Calculated properties

Ti3W3Al2 intermetallic (R32) by DFT (PBEsol) → bulk modulus B 183 GPa